Relaxed structures from a DFT study of an O vacancy near the interface of amorphous La2O3 on amorphous HfO2

They can include metastable forms and reference structures, such as a clean host or a free molecule. Learned potentials proposed many of the starting structures, and made any amorphous part.

A periodic cell (Hf40La36O133, charge +1, net moment 1 μB), relaxed in HSE06:
209
Lattice="11 0 0 0 11 0 0 0 24.8596" pbc="T T T"
La 1.975 9.158 0.122
La 1.171 4.708 0.294
O 4.44 6.171 0.32
O 8.302 2.228 0.385
Hf 9.655 7.136 0.354
O 0.577 7.391 0.872
La 7.61 10.535 0.914
O 0.736 10.859 0.872
La 4.366 1.953 1.111
O 0.326 3.022 1.48
La 7.587 4.393 1.538
O 8.857 8.532 1.47
O 5.917 8.594 1.592
O 9.52 5.637 1.721
O 2.885 8.568 2.063
O 6.023 0.611 2.221
O 3.788 3.768 2.397
La 4.029 5.979 2.868
La 0.769 0.781 2.992
O 3.266 0.831 3.136
O 6.372 5.742 3.079
La 4.565 9.779 3.221
La 0.785 7.953 3.331
O 9.499 0.195 3.438
La 7.699 7.719 3.456
O 8.145 3.494 3.581
La 10.633 4.268 3.693
O 1.58 5.868 3.727
La 7.558 1.255 4.017
O 0.99 2.574 4.537
La 3.471 2.76 4.547
O 9.742 7.857 4.494
O 6.585 9.41 4.503
O 1.096 10.001 4.476
O 4.259 4.934 5.046
O 3.88 8.203 4.986
O 5.769 2.267 5.28
La 6.569 4.535 5.311
La 9.869 10.082 5.678
O 7.314 6.682 5.825
O 10.083 4.39 5.864
O 8.418 0.865 6.185
La 2.663 10.507 6.219
La 2.605 6.417 6.34
La 5.662 8.268 6.534
O 0.662 7.593 6.589
La 9.588 6.554 6.66
O 2.823 1.95 6.766
La 0.492 2.664 6.92
O 5.096 10.497 7.126
O 0.572 10.898 7.154
La 6.561 1.257 7.43
O 1.697 4.549 7.652
O 9.162 8.81 7.667
O 3.043 8.815 7.802
O 6.446 3.603 7.875
O 4.317 5.892 7.876
La 3.921 3.536 8.235
La 0.648 8.921 8.512
O 9.55 5.824 8.957
O 5.886 8.154 9.096
O 0.308 2.466 9.351
La 4.353 10.052 9.376
O 4.518 1.434 9.527
O 7.375 0.205 9.579
La 7.621 4.743 9.578
La 8.027 8.961 9.666
La 0.652 5.025 9.869
O 1.751 7.119 9.943
La 4.041 6.696 9.961
O 2.085 10.399 10.002
La 9.65 0.948 10.256
O 2.858 4.03 10.307
O 10.231 9.598 10.395
La 2.076 1.529 10.617
O 8.493 2.975 10.596
O 5.785 4.13 11.168
La 6.197 1.815 11.313
O 3.918 8.615 11.536
La 1.361 8.804 11.71
O 8.031 5.603 11.937
O 0.029 1.447 12.162
O 7.531 9.295 12.209
O 3.76 1.67 12.31
O 4.431 5.961 12.317
O 10.832 7.077 12.318
O 8.413 1.013 12.423
O 0.941 4.632 12.382
La 3.193 3.966 12.67
La 9.428 3.288 12.859
Hf 6.32 5.122 12.888
La 8.717 7.515 13.076
O 1.887 10.586 13.219
Hf 4.266 7.763 13.324
O 7.101 3.228 13.367
O 2.279 7.426 13.533
O 5.92 0.715 13.588
Hf 7.734 10.658 13.605
O 6.253 7.155 13.663
Hf 0.774 6.144 13.788
Hf 0.26 0.528 13.965
Hf 3.629 0.483 13.975
O 9.749 9.981 14.09
O 1.754 1.944 14.404
O 4.333 9.549 14.373
O 5.19 4.406 14.514
O 10.596 4.612 14.696
O 10.165 2.037 14.825
O 2.315 4.882 14.838
O 7.92 5.831 14.87
Hf 6.285 2.346 14.993
O 10.331 7.298 14.972
O 4.25 2.002 15.101
O 7.643 8.98 15.375
O 7.683 0.754 15.548
O 4.466 7.166 15.464
Hf 1.034 3.343 15.593
Hf 6.55 7.088 15.759
Hf 9.754 8.972 16.032
O 2.792 10.89 15.974
O 8.003 3.281 16.093
Hf 4.014 4.767 16.136
O 0.023 10.908 16.117
Hf 9.446 5.486 16.185
Hf 4.006 9.136 16.377
O 5.248 0.108 16.518
Hf 9.369 1.472 16.715
O 2.734 3.315 16.788
O 5.376 3.063 16.919
O 0.293 5.849 16.974
O 8.684 7.232 17.047
Hf 6.894 10.257 17.047
Hf 3.783 1.509 17.178
O 10.784 2.964 17.178
O 5.907 5.576 17.198
O 2.301 8.393 17.184
O 5.811 8.476 17.209
O 8.876 10.425 17.427
Hf 1.486 10.32 17.543
O 3.339 6.004 17.614
O 10.883 8.918 17.736
Hf 7.08 3.676 17.858
O 1.886 1.311 18.092
O 8.728 4.889 18.05
O 7.903 1.811 18.163
Hf 1.434 6.643 18.296
O 3.56 10.315 18.278
Hf 4.834 6.291 18.941
O 10.171 1.057 18.968
O 1.476 4.586 19.033
O 6.313 10.306 18.993
Hf 0.707 2.7 19.084
O 4.651 1.697 19.153
Hf 8.92 6.54 19.173
O 8.518 8.52 19.266
Hf 9.908 9.997 19.315
O 6.866 6.538 19.604
O 0.97 10.264 19.575
O 10.868 6.996 19.707
O 4.514 4.582 19.83
O 7.064 3.307 19.907
Hf 4.546 10.806 19.936
O 2.784 6.671 20.103
O 4.811 7.981 20.104
Hf 8.578 1.863 20.22
Hf 6.718 8.617 20.162
O 10.072 3.255 20.292
O 1.822 2.645 20.813
Hf 5.241 2.884 20.776
O 8.558 10.84 20.775
Hf 2.446 4.731 20.85
O 9.07 5.838 21.281
O 10.364 9.168 21.281
O 3.247 9.739 21.261
O 5.865 10.025 21.417
O 0.653 5.227 21.524
Hf 1.275 9.969 21.486
O 4.29 1.134 21.661
O 7.598 7.95 21.823
Hf 10.826 7.054 21.945
Hf 3.638 7.654 21.865
O 3.754 3.562 22.042
Hf 10.1 4.061 22.249
O 8.897 2.258 22.296
O 6.166 4.189 22.331
O 1.564 8.14 22.41
Hf 7.384 5.95 22.53
Hf 8.593 9.602 22.529
O 3 5.878 22.626
O 1.103 0.49 22.658
O 5.406 6.659 22.703
Hf 2.505 2.052 22.799
Hf 5.001 10.687 23.117
O 0.611 3.124 23.335
O 9.719 8.12 23.388
O 8.439 4.438 23.472
Hf 7.272 2.635 23.57
Hf 4.522 4.784 23.645
O 10.619 5.775 23.656
O 4.124 8.8 23.672
O 6.691 9.443 23.864
O 9.066 10.789 23.956
O 3.39 0.611 24.09
O 6.113 1.014 24.073
O 3.058 3.413 24.372
O 7.439 6.645 24.47
La 10.509 1.439 24.594
Hf 5.7 7.749 24.682
O 5.856 3.657 24.821

A periodic cell (Hf40La36O133), relaxed in HSE06:
209
Lattice="11 0 0 0 11 0 0 0 24.8596" pbc="T T T"
La 1.985 9.198 0.101
La 1.163 4.699 0.304
O 4.419 6.182 0.301
Hf 9.67 7.144 0.344
O 8.283 2.179 0.379
O 0.58 7.426 0.857
La 7.592 10.555 0.899
O 0.75 10.88 0.874
La 4.389 1.949 1.108
O 0.31 3.024 1.502
La 7.628 4.357 1.453
O 8.847 8.53 1.453
O 5.907 8.604 1.566
O 9.546 5.627 1.688
O 2.89 8.594 2.055
O 6.032 0.607 2.273
O 3.806 3.766 2.398
La 4.04 5.966 2.833
La 0.797 0.791 2.982
O 6.398 5.721 3.042
O 3.282 0.83 3.146
La 4.577 9.782 3.222
La 0.813 7.96 3.316
O 9.536 0.196 3.446
La 7.712 7.713 3.418
O 8.174 3.496 3.537
La 10.649 4.267 3.678
O 1.594 5.86 3.669
La 7.604 1.264 4
O 1.029 2.589 4.528
O 9.752 7.855 4.459
O 6.599 9.378 4.506
O 1.117 10.004 4.467
La 3.508 2.753 4.55
O 4.287 4.959 5.02
O 3.876 8.231 5.013
La 6.602 4.546 5.217
O 5.817 2.293 5.27
La 9.895 10.072 5.674
O 7.335 6.661 5.803
O 10.091 4.375 5.856
O 8.449 0.865 6.171
La 2.668 10.439 6.221
La 2.637 6.397 6.35
O 0.695 7.607 6.531
La 5.7 8.255 6.527
La 9.618 6.554 6.617
O 2.869 1.927 6.739
La 0.553 2.635 6.898
O 5.079 10.466 7.123
O 0.596 10.845 7.158
La 6.575 1.236 7.401
O 1.711 4.53 7.647
O 9.145 8.812 7.653
O 3.055 8.71 7.832
O 4.319 5.832 7.907
O 6.458 3.497 8.038
La 3.923 3.497 8.29
La 0.649 8.847 8.53
O 9.621 5.942 8.903
O 5.92 8.16 9.087
O 0.503 2.367 9.307
La 4.351 9.971 9.361
O 7.44 0.27 9.51
O 4.446 1.356 9.587
La 7.725 4.801 9.588
La 8.056 8.992 9.664
La 0.573 4.917 9.891
La 3.963 6.643 9.973
O 1.695 7.091 10.008
O 2.094 10.318 10.016
La 9.713 1.015 10.196
O 2.884 4.053 10.367
O 10.245 9.644 10.367
O 9.146 3.375 10.561
La 2.134 1.431 10.697
O 5.888 4.085 11.142
La 6.109 1.788 11.299
O 3.918 8.584 11.556
O 7.852 5.925 11.765
La 1.317 8.843 11.756
O 8.341 1.191 12.129
O 0.082 1.352 12.205
O 4.421 5.904 12.324
O 7.651 9.537 12.32
O 3.829 1.675 12.379
O 0.909 4.664 12.401
O 10.776 7.134 12.37
La 3.133 3.95 12.746
Hf 6.359 5.143 12.831
La 9.602 3.244 12.876
La 8.657 7.67 13.107
O 2.022 10.712 13.221
Hf 4.232 7.705 13.319
O 7.197 3.314 13.365
O 2.228 7.466 13.55
O 6.013 0.772 13.588
Hf 8.03 10.979 13.613
O 6.224 7.186 13.677
Hf 0.722 6.171 13.804
Hf 3.851 0.378 13.995
Hf 0.393 0.575 14.116
O 9.848 9.884 14.125
O 4.395 9.442 14.415
O 9.573 1.519 14.543
O 5.2 4.367 14.475
O 1.33 2.264 14.612
O 10.578 4.565 14.719
O 2.372 5.019 14.869
O 7.894 5.84 14.852
Hf 6.279 2.457 14.961
O 10.306 7.239 15.03
O 4.196 1.977 15.087
O 4.441 7.05 15.469
O 7.652 8.937 15.452
O 7.483 0.758 15.658
Hf 6.537 7.106 15.748
Hf 1.116 3.696 15.947
O 2.716 10.868 15.91
O 8.042 3.311 16.078
Hf 4.105 4.886 16.114
Hf 9.72 8.93 16.065
O 10.981 0.004 16.182
Hf 9.387 5.441 16.16
Hf 3.94 9.098 16.407
O 5.118 0.003 16.493
Hf 9.277 1.435 16.664
O 5.444 3.019 16.876
O 2.895 3.419 16.858
O 0.392 5.647 16.898
Hf 6.83 10.237 17.025
O 8.718 7.185 17.076
Hf 3.772 1.518 17.17
O 10.688 2.891 17.158
O 5.917 5.566 17.198
O 2.221 8.369 17.185
O 5.744 8.438 17.204
O 8.823 10.428 17.425
O 3.338 6.026 17.639
Hf 1.444 10.343 17.556
O 10.844 8.944 17.746
Hf 7.098 3.641 17.882
O 1.858 1.366 18.05
O 8.737 4.87 18.056
O 7.898 1.807 18.193
Hf 1.429 6.587 18.303
O 3.486 10.301 18.264
O 1.428 4.504 19.015
Hf 4.83 6.244 18.97
O 6.254 10.279 18.976
O 10.119 1.038 19.096
O 4.639 1.67 19.141
Hf 0.585 2.623 19.161
Hf 8.887 6.517 19.186
O 8.482 8.499 19.247
Hf 9.854 10.005 19.329
O 6.847 6.51 19.619
O 0.93 10.298 19.573
O 10.854 6.942 19.657
O 7.025 3.349 19.904
O 4.478 4.561 19.865
Hf 4.489 10.774 19.93
O 2.715 6.636 20.085
O 4.783 7.927 20.097
Hf 6.687 8.606 20.158
Hf 8.438 1.845 20.331
O 9.961 3.27 20.32
O 1.735 2.608 20.841
Hf 5.246 2.804 20.818
Hf 2.437 4.677 20.83
O 8.472 10.761 20.794
O 3.166 9.66 21.162
O 9.062 5.84 21.295
O 10.343 9.123 21.253
O 5.758 9.948 21.401
O 0.642 5.195 21.514
Hf 1.234 9.945 21.48
O 4.169 1.071 21.637
O 7.57 7.933 21.813
Hf 10.822 7.018 21.936
Hf 3.615 7.652 21.853
O 3.728 3.503 22.049
Hf 10.089 4.037 22.263
O 6.131 4.214 22.329
O 8.973 2.205 22.376
O 1.542 8.122 22.425
Hf 7.361 5.943 22.525
Hf 8.566 9.57 22.54
O 2.995 5.848 22.586
O 1.097 0.442 22.69
O 5.384 6.673 22.702
Hf 2.468 2.028 22.826
Hf 5.028 10.748 23.107
O 0.611 3.111 23.36
O 9.7 8.072 23.362
Hf 7.222 2.603 23.492
O 8.408 4.408 23.456
Hf 4.5 4.776 23.631
O 4.122 8.836 23.639
O 10.619 5.752 23.66
O 6.707 9.451 23.832
O 9.103 10.718 23.981
O 3.396 0.613 24.106
O 6.088 0.997 24.208
O 3.045 3.412 24.39
O 7.419 6.636 24.462
La 10.46 1.438 24.593
Hf 5.684 7.759 24.65
O 5.838 3.647 24.799

A periodic cell (Hf40La36O133, charge -1, net moment 1 μB), relaxed in HSE06:
209
Lattice="11 0 0 0 11 0 0 0 24.8596" pbc="T T T"
La 1.996 9.332 0.025
O 4.412 6.236 0.29
Hf 9.65 7.207 0.283
O 8.262 2.222 0.393
La 1.116 4.808 0.403
O 0.544 7.597 0.767
La 7.601 10.612 0.891
O 0.76 10.967 0.884
La 4.469 1.98 1.122
La 7.643 4.405 1.355
O 8.855 8.582 1.442
O 0.271 3.02 1.544
O 5.912 8.667 1.54
O 9.584 5.664 1.61
O 2.876 8.692 2.014
O 6.08 0.627 2.362
O 4.224 3.724 2.536
La 4.036 5.974 2.736
O 1.554 5.691 2.897
La 0.85 0.794 2.996
O 6.435 5.828 2.962
O 3.317 0.849 3.219
La 0.835 7.928 3.162
La 4.603 9.799 3.203
La 7.772 7.765 3.373
O 9.558 0.249 3.469
O 8.159 3.537 3.477
La 10.636 4.225 3.596
La 7.646 1.3 4.056
O 9.834 7.781 4.401
O 1.124 9.943 4.423
O 1.105 2.627 4.508
O 6.699 9.42 4.536
La 3.558 2.761 4.605
La 6.566 4.639 4.989
O 4.194 5.09 4.991
O 3.95 8.279 4.993
O 5.893 2.417 5.462
La 9.937 10.022 5.643
O 10.145 4.322 5.825
O 7.375 6.628 5.76
O 8.559 0.863 6.207
La 2.707 10.357 6.19
O 0.773 7.452 6.536
La 5.796 8.287 6.481
La 2.79 6.377 6.566
La 9.664 6.479 6.597
O 2.881 1.823 6.718
La 0.571 2.596 6.873
O 5.106 10.418 7.137
O 0.646 10.711 7.124
La 6.66 1.132 7.454
O 9.195 8.742 7.607
O 1.769 4.439 7.66
O 3.127 8.554 7.799
O 4.452 5.564 8.055
La 3.901 3.305 8.383
La 0.675 8.763 8.516
O 6.511 3.026 8.757
O 9.634 5.911 8.886
O 5.98 8.058 9.074
O 0.526 2.253 9.28
La 4.379 9.832 9.384
O 7.486 0.095 9.486
O 4.354 1.187 9.645
La 7.747 4.794 9.694
La 8.116 8.876 9.658
La 0.563 4.814 9.926
O 1.747 6.981 10.001
O 2.123 10.183 9.986
La 4.016 6.479 10.084
La 9.696 0.988 10.202
O 10.286 9.628 10.331
O 2.873 3.925 10.422
O 9.325 3.47 10.603
La 2.116 1.289 10.76
La 6.075 1.847 11.176
O 5.848 4.148 11.239
O 3.928 8.496 11.56
La 1.33 8.779 11.746
O 7.835 5.955 11.784
O 8.297 1.243 12.079
O 0.049 1.297 12.216
O 7.691 9.557 12.31
O 3.838 1.655 12.367
O 0.912 4.658 12.432
O 4.371 5.867 12.426
O 10.766 7.12 12.379
La 3.116 3.875 12.827
La 9.639 3.236 12.91
Hf 6.364 5.16 12.912
La 8.652 7.691 13.136
O 2.034 10.733 13.154
O 7.227 3.34 13.407
Hf 4.208 7.683 13.366
Hf 8.021 0.027 13.581
O 6.013 0.781 13.582
O 2.195 7.494 13.599
O 6.213 7.209 13.702
Hf 0.706 6.167 13.834
Hf 3.874 0.377 13.994
Hf 0.405 0.546 14.136
O 9.851 9.882 14.128
O 4.387 9.434 14.414
O 9.563 1.491 14.534
O 5.197 4.37 14.507
O 1.279 2.288 14.603
O 10.556 4.572 14.736
O 2.348 5.029 14.893
O 7.866 5.838 14.853
O 4.158 2.012 15.048
Hf 6.263 2.467 14.96
O 10.282 7.244 15.039
O 4.43 7.049 15.494
O 7.637 8.95 15.451
O 7.473 0.784 15.648
Hf 6.534 7.123 15.779
O 2.655 10.853 15.848
Hf 1.092 3.703 15.978
O 8.032 3.336 16.102
Hf 4.094 4.891 16.139
Hf 9.696 8.942 16.064
O 10.951 0.011 16.188
Hf 9.346 5.412 16.181
O 5.087 0.03 16.423
Hf 3.917 9.122 16.409
Hf 9.251 1.448 16.675
O 5.423 3.026 16.864
O 2.877 3.432 16.861
O 0.357 5.655 16.906
Hf 6.801 10.274 17.008
O 8.66 7.17 17.067
Hf 3.737 1.532 17.175
O 10.635 2.924 17.158
O 5.898 5.569 17.221
O 2.215 8.381 17.213
O 5.726 8.475 17.196
O 8.796 10.431 17.411
Hf 1.425 10.361 17.547
O 3.314 6.025 17.649
O 10.827 8.944 17.742
Hf 7.056 3.64 17.909
O 1.791 1.396 17.995
O 8.702 4.868 18.085
O 7.832 1.794 18.178
O 3.472 10.383 18.214
Hf 1.409 6.603 18.306
O 6.237 10.309 18.948
O 1.401 4.504 19.01
Hf 4.803 6.226 18.994
O 10.057 1.06 19.06
O 4.508 1.752 19.09
Hf 0.557 2.637 19.177
Hf 8.853 6.527 19.195
O 8.456 8.511 19.233
Hf 9.827 10.017 19.312
O 0.889 10.37 19.549
O 6.828 6.516 19.632
O 10.831 6.956 19.655
O 7.01 3.346 19.93
O 4.442 4.564 19.894
Hf 4.494 10.878 19.925
O 2.678 6.65 20.073
O 4.772 7.912 20.094
Hf 6.651 8.639 20.141
Hf 8.395 1.83 20.316
O 9.935 3.27 20.325
Hf 2.425 4.686 20.826
O 8.444 10.765 20.776
O 1.692 2.619 20.854
Hf 5.25 2.768 20.876
O 3.126 9.652 21.049
O 10.342 9.155 21.224
O 9.049 5.858 21.291
Hf 1.23 9.985 21.449
O 5.713 9.959 21.392
O 0.621 5.207 21.509
O 4.036 1.06 21.634
Hf 3.608 7.712 21.83
O 7.551 7.969 21.788
Hf 10.826 7.042 21.914
O 3.678 3.524 22.078
Hf 10.069 4.056 22.261
O 6.121 4.294 22.308
O 8.9 2.234 22.36
O 1.53 8.172 22.416
Hf 7.346 5.983 22.51
Hf 8.542 9.606 22.527
O 2.991 5.895 22.557
O 1.123 0.429 22.734
O 5.373 6.736 22.71
Hf 2.441 2.068 22.87
Hf 5.062 10.874 23.087
O 9.662 8.088 23.305
O 0.578 3.127 23.366
Hf 7.157 2.648 23.473
O 8.393 4.444 23.469
Hf 4.464 4.818 23.607
O 4.123 8.918 23.603
O 10.618 5.801 23.656
O 6.728 9.503 23.809
O 9.133 10.727 23.977
O 3.424 0.678 24.139
O 6.114 1.007 24.325
O 3.022 3.498 24.468
O 7.41 6.69 24.456
La 10.427 1.495 24.612
Hf 5.672 7.827 24.609
O 5.825 3.695 24.774

A periodic cell (Hf40La36O133, charge -2), relaxed in HSE06:
209
Lattice="11 0 0 0 11 0 0 0 24.8596" pbc="T T T"
La 2.069 9.369 0.001
O 4.442 6.216 0.268
Hf 9.679 7.226 0.264
O 8.323 2.3 0.412
La 1.127 4.817 0.379
O 0.587 7.617 0.695
O 0.919 0.065 0.934
La 7.621 10.565 0.931
La 4.574 2.05 0.958
La 7.754 4.407 1.341
O 8.949 8.576 1.5
O 5.993 8.653 1.506
O 0.275 3.065 1.552
O 9.659 5.708 1.622
O 2.882 8.728 2.022
O 5.996 0.641 2.383
O 4.032 3.596 2.526
La 4.029 5.857 2.694
O 1.564 5.705 2.896
O 6.423 5.769 2.964
La 0.862 0.743 3.081
La 0.782 7.915 3.082
La 4.66 9.725 3.229
O 9.56 0.278 3.416
La 7.79 7.697 3.366
O 8.2 3.546 3.5
La 10.687 4.224 3.612
O 3.246 0.496 3.945
La 7.649 1.321 4.032
O 9.827 7.688 4.414
O 0.969 9.841 4.422
O 1.126 2.618 4.527
O 6.747 9.354 4.537
La 3.602 2.695 4.67
La 6.588 4.637 5.012
O 4.226 5.062 4.97
O 3.958 8.279 5.052
O 5.931 2.415 5.474
La 9.894 9.985 5.635
O 7.385 6.606 5.804
O 10.175 4.308 5.854
La 2.709 10.38 6.086
O 8.528 0.844 6.17
La 2.806 6.375 6.547
La 5.802 8.261 6.521
La 9.688 6.46 6.612
O 0.792 7.448 6.581
O 2.892 1.866 6.791
La 0.588 2.589 6.898
O 5.102 10.406 7.141
O 0.626 10.748 7.072
La 6.66 1.122 7.451
O 9.209 8.735 7.614
O 1.769 4.465 7.708
O 3.202 8.429 7.884
O 4.489 5.564 8.041
La 3.909 3.323 8.423
La 0.718 8.808 8.489
O 6.525 3.014 8.757
O 9.611 5.915 8.905
O 6.005 8.056 9.096
O 0.503 2.247 9.293
La 4.393 9.856 9.375
O 7.499 0.077 9.477
O 4.363 1.199 9.666
La 7.726 4.798 9.688
La 8.145 8.857 9.661
La 0.549 4.831 9.93
La 3.995 6.557 10.024
O 1.712 7.003 10.039
O 2.135 10.199 9.965
La 9.681 0.992 10.207
O 10.307 9.64 10.327
O 2.839 3.898 10.44
O 9.305 3.473 10.608
La 2.106 1.298 10.767
La 6.073 1.848 11.192
O 5.835 4.138 11.237
O 3.92 8.527 11.553
La 1.31 8.784 11.734
O 7.821 5.962 11.778
O 8.289 1.245 12.086
O 0.037 1.306 12.223
O 7.689 9.564 12.314
O 3.825 1.675 12.377
O 0.889 4.669 12.436
O 4.367 5.89 12.383
O 10.746 7.129 12.382
La 3.107 3.903 12.812
La 9.631 3.241 12.908
Hf 6.348 5.169 12.899
La 8.636 7.693 13.14
O 2.022 10.748 13.146
Hf 4.196 7.691 13.345
O 7.216 3.35 13.406
Hf 8.013 0.032 13.591
O 6.004 0.791 13.582
O 2.184 7.494 13.586
O 6.199 7.214 13.694
Hf 0.688 6.176 13.838
Hf 3.861 0.391 13.994
Hf 0.399 0.557 14.142
O 9.839 9.888 14.135
O 4.376 9.446 14.394
O 9.546 1.494 14.536
O 5.177 4.381 14.49
O 1.26 2.299 14.61
O 10.534 4.575 14.735
O 7.849 5.84 14.845
O 2.329 5.037 14.892
Hf 6.255 2.48 14.961
O 10.265 7.253 15.032
O 4.155 2.018 15.056
O 4.414 7.063 15.476
O 7.623 8.952 15.45
O 7.454 0.79 15.65
Hf 6.516 7.126 15.774
O 2.638 10.861 15.832
Hf 1.077 3.716 15.988
O 8.005 3.349 16.113
Hf 4.081 4.894 16.132
Hf 9.678 8.936 16.063
O 10.938 0.023 16.192
Hf 9.31 5.385 16.186
O 5.073 0.03 16.422
Hf 3.9 9.123 16.383
Hf 9.232 1.45 16.678
O 5.406 3.042 16.861
O 2.869 3.434 16.856
O 0.326 5.661 16.89
Hf 6.784 10.276 17.019
O 10.609 2.928 17.145
O 8.639 7.157 17.059
Hf 3.739 1.541 17.184
O 5.881 5.581 17.206
O 2.189 8.386 17.174
O 5.704 8.483 17.181
O 8.784 10.43 17.404
Hf 1.407 10.367 17.538
O 3.292 6.036 17.617
O 10.815 8.939 17.737
Hf 7.021 3.63 17.943
O 1.792 1.401 17.989
O 8.668 4.858 18.1
O 7.806 1.788 18.173
O 3.452 10.363 18.188
Hf 1.388 6.631 18.277
O 10.03 1.063 19.05
O 1.368 4.501 18.967
Hf 4.778 6.234 18.981
O 6.236 10.305 18.961
O 4.559 1.713 19.088
Hf 0.545 2.636 19.176
Hf 8.835 6.53 19.195
O 8.436 8.514 19.219
Hf 9.81 10.014 19.313
O 0.866 10.391 19.535
O 6.814 6.518 19.631
O 10.82 6.964 19.638
O 4.452 4.553 19.848
Hf 4.447 10.82 19.901
O 6.99 3.296 19.953
O 2.663 6.652 20.011
O 4.766 7.914 20.08
Hf 6.642 8.637 20.168
Hf 8.403 1.827 20.323
O 9.922 3.269 20.322
O 1.651 2.627 20.838
Hf 2.391 4.723 20.775
O 8.437 10.759 20.789
Hf 5.211 2.768 20.954
O 3.073 9.612 20.969
O 10.343 9.161 21.209
O 9.053 5.86 21.275
O 5.629 9.92 21.404
Hf 1.218 9.999 21.446
O 3.911 1.056 21.505
O 0.611 5.218 21.499
O 7.587 7.98 21.785
Hf 10.827 7.056 21.9
Hf 3.625 7.75 21.857
O 3.604 3.601 21.994
Hf 10.075 4.047 22.263
O 6.145 4.284 22.273
O 8.884 2.227 22.351
O 1.518 8.186 22.404
O 3.012 5.926 22.528
Hf 7.373 5.991 22.513
Hf 8.547 9.626 22.566
O 5.418 6.714 22.687
O 1.169 0.428 22.76
Hf 2.508 2.072 22.846
Hf 5.197 0.182 22.974
O 9.68 8.102 23.294
O 0.578 3.134 23.373
Hf 7.133 2.658 23.474
O 8.405 4.446 23.455
Hf 4.482 4.802 23.559
O 10.616 5.805 23.644
O 4.089 8.809 23.601
O 6.777 9.526 23.791
O 9.199 10.702 24.042
O 3.515 0.651 24.114
O 6.296 0.996 24.418
O 3.043 3.514 24.439
O 7.458 6.715 24.449
Hf 5.674 7.841 24.567
La 10.47 1.505 24.658
O 5.89 3.779 24.832
